Computed values

orthorhombic ZnTeMoO₆ (No. 18) was studied in r2SCAN+rVV10, where its formation enthalpy equals -1.71 eV/atom. Within HSE06, the (10-11) surface of Co5Ge3 (P63/mcm) (5.6 Å film) (remark: doubtful: it includes the strain energy of another functional's geometry) is found to have an E_surf of 1.09 J m-2.